Computed values

Ag₃ScAs₂O₈ in C2/m, #12, +3% strain along the [010] axis, no transverse cell relaxation | PBEsol (remark: doubtful) | orientationally averaged electronic relative permittivity εr,∞ 4.737 | isotropically averaged refractive index n(λ → ∞) 2.176